First-principles data

compound & symmetry & case & theory & theoretical band-gap energy [eV] & observed \\
\hline
InNbO4 & Cmmm & +3.6% biaxial strain in the (010) plane & HSE06@PBE & 3.82 & - \\
CuAu-I-type Ga$_{2}$AsSb & - & on the lattice of Ga2PSb & DFT-PBE & 0.00 & unstrained GaAs0.5Sb0.5 (alloy, F-43m): band gap 0.81 eV \\